DFT results

When interstitial H near the interface of nitrided SiO2 on 4H-SiC(11-20) (5.5 Å into the amorphous SiO2 from interface 1, bonded to 1 O at charge +1, bonded to 1 Si at charge -1) is calculated with HSE06 (remark: one site in one model; a metastable level; its depth differs with its charge; this method missed its lab check), the transition level above valence band of 4H-SiC (+1/0) is 2.58 eV, the transition level below conduction band of 4H-SiC (+1/0) is 0.55 eV, the transition level above valence band of amorphous SiO2 (+1/0) is 5.15 eV, the transition level below conduction band of amorphous SiO2 (+1/0) is 2.33 eV, the transition level above valence band of 4H-SiC (0/-1) is 1.30 eV and the transition level below conduction band of 4H-SiC (0/-1) is 1.84 eV.